[B3LYP-D4/C-PCM with no outer waters] uncharged aqueous species [Sr(HPO4)(H2O)7], square antiprismatic, singlet, ligand bound by 1 phosphoryl O, protonated at phosphoryl O; ligand, in any protonation state: phosphate: bond length from Sr to the ligand's phosphoryl O = 2.575 Å, shortest bond length from Sr to water = 2.592 Å, longest bond length from Sr to water = 2.708 Å